DFT results

With r2SCAN, we obtain for a (1 2 3)-oriented Na2MgGeO4 surface (space group I-4, No. 82) a surface energy of 1.1 J/m².

With r²SCAN+rVV10, we obtain for ScZnIn2 (space group P4/mmm) an elongation of the equilibrium morphology of 1.08, a flatness of the minimum-surface-energy crystal shape of 1, a percentage of total facet area from the dominant form in the equilibrium morphology of 41 %, a weighted surface energy of the Wulff shape of 1.27 J/m², an energy of formation of a 5 nm nanocrystal of -0.208 eV atom⁻¹ and a Wadell sphericity of the Wulff polyhedron of 0.97.

Calculations on interstitial Al in Bi7Ta3O18 (space group P1) with r²SCAN, against HSE06's band edges yield an ionization energy of the deepest defect level, measured from the nearer band edge of 0.75 eV.

Calculations on the (2-1-12) surface of CaSiTeO6 (space group P312) with r2SCAN yield a surface energy of 1.2 J/m².

With r²SCAN+rVV10, we obtain for GaGeS3 (space group P-31m, No. 162) a bulk elastic modulus of 39 GPa.

With r2SCAN, we obtain for PrCu2Si (space group Cmcm) (remark: 4f levels left out) a calculated bandgap of 0.0 eV.

With r²SCAN+rVV10, we obtain for wurtzite-derived zinc titanium nitride a magnetic moment per atom of 0.0 μ_B/atom.

With the study of doping limits (r²SCAN+rVV10, against HSE06's band edges), we obtain for CuScTe2 (space group C2/m, No. 12) an E_CBM − E_pin for n-type doping of 0.718 eV and a p-type doping limit relative to the valence band maximum of -0.55 eV.

Calculations on the (210) surface of WNiSi (space group Pnma) (no spin) with r2SCAN yield a surface energy of 2.4 J/m².

Calculations on Ba4O3 (space group R-3m, No. 166) with rev-vdW-DF2 yield a magnetic moment per atom of 0.0 μ_B/atom.

With the study of a defect in HSE06 (with r²SCAN+rVV10's lattice and size correction), we obtain for I on S's site in MoSeS (space group P-3m1) an EC − ED (HSE06) of 0.45 eV and a HSE06 depth of the defect's deepest level from the nearer band edge of 0.45 eV.

Calculations on Mg2ZnSb2 (space group P3m1, No. 156) with r2SCAN yield a calculated bandgap of 0.2 eV.

Calculations on FeGaAl (space group Pmmm, No. 47) with r2SCAN yield a magnetic moment per atom of 0.0 μ_B/atom.

Calculations on MgP4O6Cl10 (space group P-1, No. 2) with r²SCAN+rVV10 yield a volumetric mass density of 2.13 g/cm^3, a formation energy ΔEcp relative to the most competing phases of -16 meV/atom and a cohesive energy of 3.85 eV atom⁻¹. In the lab, MgP4O6Cl10 (P-1) shows a density of 2.04 g/cm³ (single crystal, X-ray density, X-ray diffraction).

With r2SCAN, we obtain for LiAgAl2Se4 (space group I-4) a volumetric mass density of 4.21 g/cm^3, a formation energy ΔEcp relative to the most competing phases of -2 meV/atom and a cohesive energy of 3.73 eV atom⁻¹.

Calculations on stannite Cu2CdSiTe4 (space group I-42m) with the study of doping limits (r²SCAN+rVV10, against HSE06's band edges) yield an E_CBM − E_pin for n-type doping of 0.77 eV and a p-type doping limit relative to the valence band maximum of -0.09 eV.

Calculations on FeSn(BO3)2 (space group R-3, No. 148) with HSE06 (remark: the magnetic order is undecided) yield a magnetic moment per atom of 0.0 μ_B/atom.

Calculations on the (100) surface of NaCa2Si3O8(OH) (space group P-1) with r2SCAN yield a surface energy of 0.7 J/m².

Calculations on a (1 0 0)-oriented Ti4InN surface (space group Cmcm, No. 63) with r2SCAN yield a surface energy of 1.6 J/m².

Calculations on V16NSe15 (space group Cm, No. 8) with r2SCAN yield a volume per atom of 18 Å3/atom.

Calculations on C8O4Se2 (space group Pnnm, No. 58) with r²SCAN+rVV10 yield a formation energy of 0.0 eV atom⁻¹.

Calculations on the (2 0 -1) surface plane of In2Te5 (diindium pentatelluride) (space group C2/m, No. 12) with r²SCAN+rVV10 yield an E_vac − E_VBM of 5.2 eV.

Calculations on Mn4FeGa (space group C2/m) with PBEsol (remark: 51% if the elements aren't told apart) yield a percentage of total facet area from the dominant form in the equilibrium morphology of 30 %.

With r²SCAN, of the electrons alone, at long wavelengths, we obtain for Sr4Cu2O7 (space group P21/c, No. 14) an optical index n of 2.576 and a birefringence magnitude of 0.311.

Calculations on K4HgAs2 (space group R-3m, No. 166) with HSE06+D3 yield a calculated direct gap Eg^dir of 1.60 eV, a calculated electronic band gap Eg with SOC included of 1.51 eV, a volumetric mass density of 3.37 g/cm^3 and a formation energy ΔEcp relative to the most competing phases of -52 meV/atom.

With r2SCAN, we obtain for a (1 1 1)-oriented In2SnTe surface (space group I-42d, No. 122) a surface energy of 0.5 J/m².

Calculations on La2Pd4Zn5 (space group Fmmm) with r2SCAN yield a magnetic moment per atom of 0.0 μ_B/atom.

Calculations on a (11-23)-oriented MgCu5 surface (space group R32, No. 155) with r2SCAN yield a surface energy of 1.4 J/m².

With r2SCAN, we obtain for the (100) surface of RbB6 (space group Pm-3m) a surface energy of 1.0 J/m².

Calculations on Cr2MnFeAl2 (space group P4mm, No. 99) with r2SCAN yield a bulk elastic modulus of 98 GPa.

With r2SCAN, we obtain for TbCo2Ge2 (space group I4/mmm, No. 139) (remark: 4f moments left out) a magnetic moment per atom of 0.0 μ_B/atom.

With r2SCAN, we obtain for ScZrSn (space group P4/nmm, No. 129) a formation energy of -0.6 eV atom⁻¹.